Simulation summary

RPBE//rev-vdW-DF2 run on reaction Ir(cod)(Cp)* → Ir(Cp)* + cod* on Ir(211) precovered with 7.7 O per nm², 1.82 nm² cell, cod: 1,5-cyclooctadiene (remark: the clean surface was searched harder than the layer; it binds differently on the clean surface; the clean surface's value is doubtful) finished: TS energy shift, covered minus clean surface, gas-referenced = -1.98 eV
r²SCAN on HSE06 geometries run on β-Ga2O3 (#12), Mg_Ga–Al_Ga pair, charge 0, spin 1/2, on the Ga site with 6 O at a mean 2.00 Å and the Ga site with 6 O at a mean 2.00 Å, about C1 symmetry, nucleus: O with 2 Ga at 1.86 Å and 1 Al at 1.88 Å, 2.65 Å from the atom with the most spin (remark: in a test radical the isotropic part was over 25% off the all-electron value) finished: isotropic hyperfine interaction with the oxygen-17 nucleus = -12.1 MHz, anisotropic part b of the ¹⁷O hyperfine interaction (A∥ = a_iso + 2b) = -12.2 MHz
optB86b-vdW on r²SCAN geometries run on Al3 Ru2 (#139), Sb_Ru defect, rich limits set by the pure elements or spontaneous vacancies, ignoring other compounds (remark: not checked against measurements) finished: defect formation energy of dissolved Sb, Ru-rich chemical potentials, bulk Sb reference = 3.15 eV, defect formation energy of dissolved Sb, Al-rich chemical potentials, bulk Sb reference = 1.48 eV
r2SCAN meta-GGA run on amorphous oxide with a metal composition of In:Ga:Zn = 4:1:1, In atom (neighbours O at 2.07, 2.08, 2.16, 2.18, 2.51 and 2.60 Å; nearest metal Zn at 3.01 Å; 6.13 Å from the defect) at an O vacancy holding one H (charge 0; as H on metal; the missing O was bonded to 3 In; nearest metals In at 1.9 Å, In at 2.3 Å, In at 2.8 Å, In at 3.1 Å and Ga at 3.1 Å) (remark: not checked against measurements; a learned potential made the glass; the structure isn't a minimum in HSE06; this method's Ga and In couplings were 30 to 70% too small in two measured radicals; the isotropic part lacks core polarization; this form is never the stable one in HSE06) finished: isotropic hyperfine interaction with the indium-115 nucleus = 88.4 MHz, weakest principal hyperfine coupling to the indium-115 nucleus = 86.3 MHz, ¹¹⁵In hyperfine coupling tensor principal component (intermediate in magnitude) = 86.7 MHz, ¹¹⁵In hyperfine interaction along the principal axis of strongest coupling = 92.3 MHz
BEEF-vdW on rescaled rev-vdW-DF2 geometries run on outward hopping of atomic S at the Mo(111) facet, 1.9 S atoms/nm², from its most stable site 2.15 to 4.3 Å deep to that on the surface (remark: not checked against measurements; metastable, as a structure with a displaced host atom lies over 1 eV lower; the saddle leads to a state with a displaced host atom; not the effective barrier, as the route passes a lower minimum that would trap the atom) finished: E_TS − E_IS without zero-point energy = 0.60 eV
PBEsol on HSE06 geometries run on rutile SnO2 (P42/mnm), Zn on Sn's site next to Zn on Sn's site, charge -3, spin 1/2, about Cs symmetry, nucleus: Sn with 6 O at 2.00 to 2.10 Å, 2.1 Å from the atom with the most spin (remark: a mean over unlike nuclei or directions; another electronic state than HSE06's) finished: local spin population from Voronoi analysis = -0.006 electrons
G0W0@ωB97X-D3(BJ)//ωB97X-D3(BJ) run on gaseous Si(allyl)Cl3, name: (allyl)trichlorosilane finished: IE of occupied level 7, numbered from the top with degenerate levels merged = 14.4 eV, IE of occupied level 8, numbered from the top with degenerate levels merged = 14.5 eV, IE of occupied level 9, numbered from the top with degenerate levels merged = 14.9 eV, IE of occupied level 10, numbered from the top with degenerate levels merged = 15.5 eV, IE of occupied level 11, numbered from the top with degenerate levels merged = 16.6 eV, IE of occupied level 12, numbered from the top with degenerate levels merged = 17.6 eV
LAK on r²SCAN geometries run on amorphous In-Ga oxide (In:Ga = 3:1), Ga atom (bonded to 5 O; to 6 O without the defect; 2.11 Å from the defect) at an O vacancy holding one H (charge +1; as H on metal; the missing O was bonded to 3 In and 1 Ga; nearest metals In at 2.0 Å, In at 2.1 Å, Ga at 2.1 Å, In at 2.7 Å and Ga at 3.7 Å) (remark: such values missed their lab check; a learned potential made the glass) finished: nuclear quadrupole coupling constant C_Q of ⁷¹Ga = 14.1 MHz
DD-r²SCAN run on HfZrO4 (Pc), Ti on Hf's site, net spin 0 μB at charge 0 and 1 μB at charge -1 (remark: the host also self-traps holes; such barriers missed their lab check, and real ones can be far lower) finished: Marcus barrier height for hole trapping at the defect with charge -1 = 1.79 eV
rev-vdW-DF2 run on Al(C2H5)Cl2* → Al(C2H5)Cl* + Cl* on Al/Cu-terminated θ-CuAl2(101) (remark: this method missed its lab check) finished: intrinsic activation energy of the surface step, from the adsorbed reactant = 0.07 eV, TS energy vs. gas-phase reactant = -1.43 eV
RPBE on rescaled r²SCAN geometries run on N1 Zr1 (#225), bromine trapped by the zirconium vacancy, Br next to 6 N and 4 Zr, including the vacancy's formation, Br taken from Br2 gas, removed Zr referred to the pure element (remark: not checked against measurements) finished: E_sol (no ZPE) = 7.09 eV, solution energy including r2SCAN zero-point energy = 7.12 eV
r²SCAN+rVV10 run on Ge(111) surface with each topmost Ge atom bonded to one H atom, etch step (*Ge)GeCl3 + HCl(g) → *GeH + GeCl4(g) (HCl breaking the last Ge-Ge back bond), 1.25 nm² cell (remark: its k-points omit Γ, so the gap may be too wide) finished: lowest unoccupied eigenvalue of the reacted slab, referenced to the vacuum level, with no gas-phase products present = -3.20 eV
HSE06 on r²SCAN geometries run on amorphous oxide with a metal composition of In:Ga:Zn = 2:1:3, O atom (bonded to 3 In and 1 Zn at 1.96 to 2.40 Å), defect-free, quenched sample 6 (remark: such values missed their lab check; a learned potential made the glass; the sign means little, as η is near 1) finished: C_Q (e²qQ/h) of ¹⁷O = 2.44 MHz
r²SCAN+rVV10 run on Al single adatom on graphene, 1.5% biaxial stretch (remark: this method missed its lab check on barriers) finished: lowest-barrier direction's hop activation energy = 0.102 eV
LAK on r²SCAN geometries run on amorphous oxide with a metal composition of In:Ga:Zn = 2:3:1, O atom (neighbours In at 2.04 Å (which has 5 O), In at 2.10 Å (6 O), In at 2.34 Å (4 O); 1.99 Å from the defect) at an O vacancy holding one H (charge -1; as H on metal; the missing O was bonded to 3 In and 1 Ga; nearest metals Ga at 2.0 Å, In at 2.3 Å, In at 2.3 Å, In at 2.4 Å and Ga at 2.8 Å) (remark: such values missed their lab check; a learned potential made the glass; it may ionize in a larger cell; metals trap two of the electrons, and in HSE06 such forms are almost never as stable as charge +1; includes a lasting rearrangement of the glass) finished: C_Q (e²qQ/h) of ¹⁷O = -4.24 MHz, η_Q = 0.41
DFT (PBEsol) run on a single Co adatom on Al(111) with Bi in a quarter of its top layer (remark: not checked against measurements; the adatom is metastable, as it's lower once it enters or rearranges the surface; the adatom is partly embedded, or the surface buckles under it; the added element's arrangement is assumed) finished: lowest-barrier direction's hop activation energy = 0.591 eV, activation barrier for atomic exchange between the adatom and the surface layer = 0.135 eV
TASK run on interstitial O near the interface of amorphous HfO2 on amorphous In2O3, 3.1 Å into the amorphous HfO2 from interface 1, bonded to 3 Hf at charge 0, bonded to 3 Hf at charge -2 (remark: one site in one model; includes a wider rearrangement of the stack; the defect moves or rebonds away from this site; not converged with the cell's size; its depth differs with its charge; the same calculation in HSE06 missed its lab check) finished: effective correlation energy U for defect charge q = -1 = -1.44 eV
LAK on r²SCAN geometries run on InN (P63mc) with Te on 6.25% of the N sites (2.0×10²¹ cm⁻³), periodic array of neutral dopants, at the undoped r2SCAN lattice, no spin-orbit coupling (remark: not checked against measurements) finished: height of the Fermi level above the conduction band bottom for rigid-band doping of the pure crystal to the same free-electron density = 2.016 eV, g(E_F) of the undoped host in the rigid-band model at equal electron concentration = 2.9e+21 per eV per cm³
DD-r²SCAN + one-dimensional multiphonon theory with HSE06 coupling run on beta-Si3N4 (#176), C_Si–C_Si pair, net spin 0 μB at charge -2 and 1 μB at charge -3, in a metastable form at charge -2 (remark: it has rearranged away from the named sites; one charge is never the lowest (negative U); the carrier changes its orbital on the way; one vibration describes it poorly; from an extrapolated curve; the repulsion is overstated; such values missed their lab check badly, and real capture can be far faster) finished: electron-capture cross section of the -2 charge state at room temperature, direct multiphonon process = 3e-20 cm²
PBEsol + defect scattering theory run on Al3 Ni1 (#62), one excess Al atom, having taken the site of one Ni, which it pushed off (remark: not checked against measurements; less reliable, as a host atom has left its site) finished: direction-averaged residual resistivity per atomic percent in the dilute limit = 18.5 μΩ cm per at.%
HSE06 on r²SCAN+rVV10 geometries run on layered hexagonal (held flat) Al0.75Sc0.25N with Si on 6.25% of the cation sites and compensating vacancies on 2.08% of the cation sites, clamped to the wurtzite phase's (0001) plane at -1% biaxial strain, one quasi-random Al32Sc12Si3N48 cell (remark: not checked against measurements) finished: film energy relative to the wurtzite-type film = 347.5 meV per formula unit
DLPNO-CCSD(T)/CBS//B3LYP-D4 plus ωB97M-V/SMD solvation run on reaction of CH3C(O)OOH with SiF(OH)2(CH2SiH3) in water to give CH3COOH and SiF(OH)2(OCH2SiH3), undissociated molecules at 1 mol/L in pure water, no explicit solvent (remark: checked against only a few measurements) finished: change in Gibbs energy on reaction at 25 °C = -309.1 kJ/mol
HISS run on bixbyite Sc2O3, H_i defect, net spin 0 μB at charge +1 and 1 μB at charge 0 (remark: one charge is never the lowest (negative U); one vibration describes it poorly; from an extrapolated curve; such values missed their lab check) finished: dimensionless Huang–Rhys coupling constant S for the defect relaxing in charge state 0 from its charge +1 geometry = 59
RPBE run on Ge adatom on Ta(110) (remark: not checked against measurements) finished: adsorption energy relative to the free atom (negative = bound) = -4.344 eV
optB86b-vdW on r²SCAN geometries run on B2 Nb1 (#191), tantalum hopping between interstitial positions (remark: not checked against measurements) finished: E_m in the (001) plane = 1.15 eV, upper bound on the barrier to 3D long-range migration, E_m = 2.11 eV, solution energy at the highest saddle point, relative to bulk Ta = 12.20 eV
RPBE ΔSCF on r²SCAN+rVV10 geometries run on bare Cu(111), C atom (bonded to 3 H and N; one of 6 alike) of intact adsorbed As(NMe2)3, coverage 1.14 per nm² (remark: its lab check passed, but had no case like this; the hole is probably overscreened in this small cell) finished: C 1s core-level binding energy (CLBE, Fermi-level reference, aligned to one measured peak) = 285.76 eV
r²SCAN on HSE06 geometries run on monoclinic HfO2, Sc_Hf defect, charge +1, spin 1, about C1 symmetry, nucleus: O with 1 Sc at 2.16 Å and 2 Hf at 2.16 to 2.23 Å, with the most spin (remark: a lower, rearranged state exists) finished: electric quadrupole interaction constant eQV_zz/h of O-17 = -12.4 MHz, local spin population from Voronoi analysis = 0.708 electrons
r²SCAN+rVV10 run on α-cristobalite SiO2(101) with 4.9 single silanols per nm², reaction O-Ga(NMe2)2* + NH3 → O-Ga(NH2)(NMe2)* + HNMe2 (co-reactant's ligand exchange; following O-H* + Ga(NMe2)3 → O-Ga(NMe2)2* + HNMe2; the grafted Ga is bonded to one O and one OH of the surface), 1.63 nm² cell (remark: this method missed its lab check on barriers; a barrierless path may exist; a higher saddle may lie on the way; the saddle covers only a later part of the step; the saddle covers only part of the step) finished: reverse energy barrier from the product state before desorption = 0.17 eV
transition-state theory with Eckart tunneling on CCSD(T)//ωB97X-D3(BJ) run on the gas-phase protolysis SiBr4 + H2O2 → SiBr3OOH + HBr (remark: the same calculation in ωB97M-V missed its lab check on rates; its basis overbinds saddles with such heavy atoms, so the barrier is probably too low) finished: log₁₀[k_∞(100 °C)/(cm³ molec⁻¹ s⁻¹)] = -27.7, log₁₀[k_∞(200 °C)/(cm³ molec⁻¹ s⁻¹)] = -24.8, log₁₀[k_∞(300 °C)/(cm³ molec⁻¹ s⁻¹)] = -22.8, log₁₀[k_∞(400 °C)/(cm³ molec⁻¹ s⁻¹)] = -21.4
PBE0-D3(BJ)/SMD//B3LYP-D4 with no outer waters and a literature proton hydration energy run on aqueous [WOF5]⁻/[WOF5]²⁻ couple (remark: the same calculation in ωB97M-V/SMD missed its lab check; the method's mean absolute error on like measurements is 0.38 V) finished: E⁰ vs. standard hydrogen electrode = -0.50 V
RPBE + defect scattering theory run on Al4 Ca1 (#139), V_Al–O_i pair, vacancy on the 4e Al site, in a hole beside the vacant site (remark: not checked against measurements; less reliable, as a host atom has left its site) finished: direction-averaged residual resistivity per atomic percent in the dilute limit = 38.3 μΩ cm per at.%
CCSD(T)//ωB97X-D3(BJ) run on the gas-phase protolysis Ga(C2H5)3 + CH3CH2OH → Ga(CH3CH2O)(C2H5)2 + C2H6 finished: heat of reaction ΔH at 298 K = -94.5 kJ/mol